Task: estimate the r2SCAN result for a neutral La interstitial in LaZrGe in P4/nmm (24-atom cell).
Answer: DOS within ~0.4 eV of EF 0.863 states/eV per atom

Task: estimate the r2SCAN result for neutral antisite Ti on the Ru sublattice in tetragonal Cu₂CoRuTi₄ in No. 99 (periodic cell with 32 atoms) (remark: doubtful).
Answer: average outward breathing displacement of the defect's nearest neighbours 0.026 angstrom and maximum host-atom displacement 0.093 angstrom

Task: estimate the HSE06 result for the (10-10) surface of CaPd2Sn in P63/mmc (7.9 Å film) (remark: doubtful: it includes the strain energy of another functional's geometry).
Answer: specific surface energy 1.12 J m⁻²

Task: estimate the PBEsol result for an As substitutional on Mo (6-fold site) in tetragonal Mo₃B₂ in No. 127 (1 out of 18).
Answer: substitution energy 3.14 eV

Task: estimate the HSE06 result for the (11-20) surface of SrSn2As2 in R-3m (4.2 Å film).
Answer: calculated VBM–CBM gap 0.39 eV

Task: estimate the r2SCAN result for an Au substitutional on Ti in tetragonal Ti₂C in No. 141 (1 out of 16).
Answer: DOS within ~0.4 eV of EF 0.632 states/eV per atom

Q: What does PET-MAD-S 1.6 (machine-learned potential) give for La2PtCuGe4 in Amm2?
A: The polycrystalline shear modulus in the Voigt-Reuss-Hill approximation is 35.45 GPa, the VRH Young's modulus is 92.64 GPa, the ν (Hill average) is 0.306, the isotropic aggregate VP is 3.905 km/s, the polycrystalline transverse sound velocity is 2.063 km/s and the Debye characteristic temperature from elastic data is 250.4 K.

Task: estimate the r2SCAN result for a (110) film of Sc4Ru3Si (about 9 Å thick (on the ordered crystal's own axes), with Os for the outermost Ru).
Answer: WF 4.34 eV

Q: What does MACE-MPA-0 (machine-learned potential) give for Nb substituting for Sn in SrLa2SnO6 in P21/c (1 in 4)?
A: The substitution energy is -3.39 eV.

Q: What does r2SCAN give for tetragonal BiSrK in No. 129?
A: The volume is 46.1 Å³/atom.

Task: estimate the TM result for the (110) surface of PdCu2Al in F-43m (4.2 Å film).
Answer: WF 4.80 eV

Task: estimate the PBEsol result for the cubic IrCa₆Sr₂ (111) surface in No. 225 (slab thickness = 13.0 Å) (remark: doubtful).
Answer: DOS within ~0.2 eV of EF 0.846 states/eV per atom

Q: What does HSE06 give for Ge substituting for Ga (site 2 of 2) in GaAl2P3 in P3m1 (1 in 8)?
A: The calculated HOMO-LUMO gap is 0.000 eV.

Q: What does HSE06 give for the (110) surface of TaRuO4 in I41md (7.2 Å film)?
A: The net magnetic moment μ is 0.17 μB per atom.

Task: estimate the PBEsol result for CuAl2PSe2 in F222 (remark: doubtful: it relaxed to a cell whose proportions differ from the given one's by over 8%).
Answer: B0 78 GPa

Q: What does r2SCAN give for a Ti substitutional on Np in cubic NpN in No. 225 (1 out of 16)?
A: The DOS within ~0.4 eV of EF is 0.910 states/eV per atom, the electron spin polarization in an energy window around EF is 56.57 %, the total magnetization of the cell is 54.31 μB and the largest on-site spin moment is 3.125 μB.